Relaxed structures from a DFT study of these cases:
- a bilayer of GaSe-type GaInS2 (S-In-Ga-S from the bottom) on GaSe-type GaInS2 (S-Ga-In-S from the bottom) in AbbA BccB stacking; sites lettered from the bottom, anions in capitals
- a bilayer of GaSe-type GaInS2 (S-In-Ga-S from the bottom) on GaSe-type GaInS2 (S-Ga-In-S from the bottom) midway between AbbA BccB and AbbA CaaC stacking; sites lettered from the bottom, anions in capitals
- a bilayer of GaSe-type GaInS2 (S-In-Ga-S from the bottom) on GaSe-type GaInS2 (S-Ga-In-S from the bottom) in AbbA AbbA stacking; sites lettered from the bottom, anions in capitals
- a bilayer of GaSe-type GaInS2 (S-In-Ga-S from the bottom) on GaSe-type GaInS2 (S-Ga-In-S from the bottom) sliding from AbbA BccB to AbbA CaaC stacking; sites lettered from the bottom, anions in capitals
- a bilayer of GaSe-type GaInS2 (S-In-Ga-S from the bottom) on GaSe-type GaInS2 (S-Ga-In-S from the bottom) with its upper layer shifted 1/6 of the cell's long diagonal from AbbA AbbA stacking; sites lettered from the bottom, anions in capitals
- a bilayer of GaSe-type GaInS2 (S-In-Ga-S from the bottom) on GaSe-type GaInS2 (S-Ga-In-S from the bottom) with its upper layer shifted 5/12 of the cell's long diagonal from AbbA AbbA stacking; sites lettered from the bottom, anions in capitals

They can include metastable forms, forms that only their symmetry keeps from distorting, and reference structures, such as a clean host or a free molecule. Many lattices were held, and may come from another functional.

A free-standing sheet (2 Ga, 2 In and 4 S atoms), relaxed in r2SCAN+rVV10:
8
Lattice="3.2124 -1.8547 0 3.2124 1.8547 0 0 0 28" pbc="T T F"
S 0 0 7.232
Ga 2.142 0 8.255
In 2.142 0 10.874
S 0 0 12.139
S 0 0 15.861
In 2.142 0 17.126
Ga 2.142 0 19.745
S 0 0 20.768

A free-standing sheet (2 Ga, 2 In and 4 S atoms), relaxed in r2SCAN+rVV10 with the layers' lateral shift held:
8
Lattice="3.2124 -1.8547 0 3.2124 1.8547 0 0 0 28" pbc="T T F"
S 0.017 0 7.373
Ga 2.158 0 8.395
In 2.127 0 11.014
S 6.407 0 12.279
S 1.087 0 15.721
In 3.224 0 16.986
Ga 3.199 0 19.605
S 1.057 0 20.628

A free-standing sheet (2 Ga, 2 In and 4 S atoms), relaxed in r2SCAN+rVV10:
8
Lattice="3.2124 -1.8547 0 3.2124 1.8547 0 0 0 28" pbc="T T F"
S 0 0 7.554
Ga 2.142 0 8.576
In 2.142 0 11.195
S 0 0 12.459
S 2.142 0 15.542
In 4.283 0 16.805
Ga 4.283 0 19.424
S 2.142 0 20.446

A free-standing sheet (2 Ga, 2 In and 4 S atoms), relaxed in r2SCAN+rVV10 with the layers' lateral shift held:
8
Lattice="3.2124 -1.8547 0 3.2124 1.8547 0 0 0 28" pbc="T T F"
S 6.417 0 7.521
Ga 2.134 0 8.544
In 2.149 0 11.163
S 0.008 0 12.427
S 2.67 0 15.573
In 4.815 0 16.837
Ga 4.824 0 19.456
S 2.682 0 20.479

A free-standing sheet (2 Ga, 2 In and 4 S atoms), relaxed in r2SCAN+rVV10 with the layers' lateral shift held:
8
Lattice="3.2124 -1.8547 0 3.2124 1.8547 0 0 0 28" pbc="T T F"
S 6.423 0 7.492
Ga 2.14 0 8.514
In 2.144 0 11.134
S 0.001 0 12.398
S 3.214 0 15.602
In 5.357 0 16.866
Ga 5.352 0 19.486
S 3.211 0 20.508

A free-standing sheet (2 Ga, 2 In and 4 S atoms), relaxed in rev-vdW-DF2:
8
Lattice="3.2338 -1.867 0 3.2338 1.867 0 0 0 28" pbc="T T F"
S 0 0 7.229
Ga 2.156 0 8.269
In 2.156 0 10.903
S 0 0 12.184
S 0 0 15.816
In 2.156 0 17.097
Ga 2.156 0 19.731
S 0 0 20.771

A free-standing sheet (2 Ga, 2 In and 4 S atoms), relaxed in rev-vdW-DF2 with the layers' lateral shift held:
8
Lattice="3.2338 -1.867 0 3.2338 1.867 0 0 0 28" pbc="T T F"
S 0.017 0 7.364
Ga 2.173 0 8.404
In 2.14 0 11.038
S 6.448 0 12.318
S 1.096 0 15.682
In 3.247 0 16.962
Ga 3.218 0 19.596
S 1.062 0 20.636

A free-standing sheet (2 Ga, 2 In and 4 S atoms), relaxed in rev-vdW-DF2:
8
Lattice="3.2338 -1.867 0 3.2338 1.867 0 0 0 28" pbc="T T F"
S 0 0 7.546
Ga 2.156 0 8.586
In 2.156 0 11.22
S 0 0 12.5
S 2.156 0 15.501
In 4.312 0 16.78
Ga 4.312 0 19.414
S 2.156 0 20.454

A free-standing sheet (2 Ga, 2 In and 4 S atoms), relaxed in rev-vdW-DF2 with the layers' lateral shift held:
8
Lattice="3.2338 -1.867 0 3.2338 1.867 0 0 0 28" pbc="T T F"
S 6.458 0 7.516
Ga 2.146 0 8.556
In 2.165 0 11.19
S 0.01 0 12.471
S 2.688 0 15.53
In 4.847 0 16.809
Ga 4.856 0 19.444
S 2.7 0 20.483

A free-standing sheet (2 Ga, 2 In and 4 S atoms), relaxed in rev-vdW-DF2 with the layers' lateral shift held:
8
Lattice="3.2338 -1.867 0 3.2338 1.867 0 0 0 28" pbc="T T F"
S 6.465 0 7.491
Ga 2.153 0 8.531
In 2.16 0 11.165
S 0.002 0 12.445
S 3.236 0 15.555
In 5.393 0 16.835
Ga 5.387 0 19.469
S 3.231 0 20.509

A free-standing sheet (2 Ga, 2 In and 4 S atoms), relaxed in optB86b-vdW:
8
Lattice="3.2249 -1.8619 0 3.2249 1.8619 0 0 0 28" pbc="T T F"
S 0 0 7.232
Ga 2.15 0 8.275
In 2.15 0 10.904
S 0 0 12.19
S 0 0 15.81
In 2.15 0 17.096
Ga 2.15 0 19.725
S 0 0 20.768

A free-standing sheet (2 Ga, 2 In and 4 S atoms), relaxed in optB86b-vdW with the layers' lateral shift held:
8
Lattice="3.2249 -1.8619 0 3.2249 1.8619 0 0 0 28" pbc="T T F"
S 0.018 0 7.363
Ga 2.168 0 8.406
In 2.133 0 11.035
S 6.429 0 12.321
S 1.094 0 15.679
In 3.239 0 16.965
Ga 3.208 0 19.594
S 1.059 0 20.637

A free-standing sheet (2 Ga, 2 In and 4 S atoms), relaxed in optB86b-vdW:
8
Lattice="3.2249 -1.8619 0 3.2249 1.8619 0 0 0 28" pbc="T T F"
S 0 0 7.539
Ga 2.15 0 8.582
In 2.15 0 11.211
S 0 0 12.496
S 2.15 0 15.504
In 4.3 0 16.788
Ga 4.3 0 19.418
S 2.15 0 20.46

A free-standing sheet (2 Ga, 2 In and 4 S atoms), relaxed in optB86b-vdW with the layers' lateral shift held:
8
Lattice="3.2249 -1.8619 0 3.2249 1.8619 0 0 0 28" pbc="T T F"
S 6.441 0 7.513
Ga 2.141 0 8.556
In 2.159 0 11.185
S 0.009 0 12.47
S 2.68 0 15.53
In 4.833 0 16.814
Ga 4.843 0 19.443
S 2.693 0 20.486

A free-standing sheet (2 Ga, 2 In and 4 S atoms), relaxed in optB86b-vdW with the layers' lateral shift held:
8
Lattice="3.2249 -1.8619 0 3.2249 1.8619 0 0 0 28" pbc="T T F"
S 6.447 0 7.484
Ga 2.147 0 8.527
In 2.154 0 11.156
S 0.002 0 12.441
S 3.227 0 15.559
In 5.379 0 16.844
Ga 5.372 0 19.473
S 3.222 0 20.516

A free-standing sheet (2 Ga, 2 In and 4 S atoms), relaxed in LDA:
8
Lattice="3.17 -1.8302 0 3.17 1.8302 0 0 0 27" pbc="T T F"
S 0 0 6.819
Ga 2.113 0 7.847
In 2.113 0 10.428
S 0 0 11.702
S 0 0 15.298
In 2.113 0 16.572
Ga 2.113 0 19.153
S 0 0 20.181

A free-standing sheet (2 Ga, 2 In and 4 S atoms), relaxed in LDA with the layers' lateral shift held:
8
Lattice="3.17 -1.8302 0 3.17 1.8302 0 0 0 27" pbc="T T F"
S 0.011 0 6.96
Ga 2.125 0 7.988
In 2.103 0 10.569
S 6.327 0 11.843
S 1.068 0 15.157
In 3.178 0 16.431
Ga 3.16 0 19.012
S 1.047 0 20.04

A free-standing sheet (2 Ga, 2 In and 4 S atoms), relaxed in LDA:
8
Lattice="3.17 -1.8302 0 3.17 1.8302 0 0 0 27" pbc="T T F"
S 0 0 7.178
Ga 2.113 0 8.206
In 2.113 0 10.788
S 0 0 12.062
S 2.113 0 14.939
In 4.227 0 16.212
Ga 4.227 0 18.794
S 2.113 0 19.822

A free-standing sheet (2 Ga, 2 In and 4 S atoms), relaxed in LDA with the layers' lateral shift held:
8
Lattice="3.17 -1.8302 0 3.17 1.8302 0 0 0 27" pbc="T T F"
S 6.332 0 7.145
Ga 2.105 0 8.172
In 2.122 0 10.754
S 0.009 0 12.027
S 2.636 0 14.973
In 4.752 0 16.246
Ga 4.759 0 18.828
S 2.646 0 19.855

A free-standing sheet (2 Ga, 2 In and 4 S atoms), relaxed in LDA with the layers' lateral shift held:
8
Lattice="3.17 -1.8302 0 3.17 1.8302 0 0 0 27" pbc="T T F"
S 6.337 0 7.111
Ga 2.11 0 8.139
In 2.117 0 10.721
S 0.002 0 11.994
S 3.172 0 15.006
In 5.287 0 16.279
Ga 5.28 0 18.861
S 3.167 0 19.889

A free-standing sheet (2 Ga, 2 In and 4 S atoms), relaxed in r2SCAN+rVV10 with the layers' lateral shift held:
8
Lattice="3.2124 -1.8547 0 3.2124 1.8547 0 0 0 28" pbc="T T F"
S 3.21 1.838 7.44
Ga 2.139 -0.017 8.463
In 2.144 0.014 11.082
S 3.214 -1.836 12.346
S 3.214 0.445 15.654
In 5.357 0.449 16.918
Ga 5.352 0.48 19.537
S 3.21 0.48 20.56
